Crystal  Case  Theory  Remark  z_max(molecules) − z_max(uncoated surface), excluding H atoms [Å]
bare (001) surface of the monoclinic polymorph of HfO₂  ordered monolayer of the sulfonic acid C18H38O3S (R-SO3H → RSO3* + H*, R = octadecyl, H* on a surface anion), Γ = 3.79 molecules nm⁻², 1/cell  rev-vdW-DF2  this kind of calculation missed its lab check  17.2
bare (100) surface of TiN  ordered monolayer of the thiol C6H6S (R-SH → RS* + ½ H2, R = phenyl), Γ = 3.2 molecules nm⁻², 2/cell  rev-vdW-DF2  this kind of calculation missed its lab check  4.6
unmodified tungsten (110)  ordered monolayer of the sulfonic acid C6H6O3S (R-SO3H → RSO3* + ½ H2, R = phenyl), Γ = 4.04 molecules nm⁻², 2/cell  rev-vdW-DF2  this kind of calculation missed its lab check  7.2
unmodified copper (100)  ordered monolayer of the phosphonic acid C8H19O3P (R-PO(OH)2 → RPO3H* + ½ H2, R = octyl), Γ = 5.26 molecules nm⁻², 2/cell  rev-vdW-DF2  this kind of calculation missed its lab check; a proton has passed between the heads, so the equation gives their average form  12.7
clean anatase TiO₂(101) surface  ordered monolayer of the sulfonic acid C12H26O3S (R-SO3H → RSO3* + H*, R = dodecyl, H* on a surface anion), Γ = 5.17 molecules nm⁻², 2/cell  rev-vdW-DF2  this kind of calculation missed its lab check  16.6
clean (0001) facet of α-phase Al₂O₃  ordered monolayer of the sulfonic acid C8H18O3S (R-SO3H → RSO3* + H*, R = octyl, H* on a surface anion), Γ = 3.41 molecules nm⁻², 2/cell  rev-vdW-DF2  this kind of calculation missed its lab check  9.1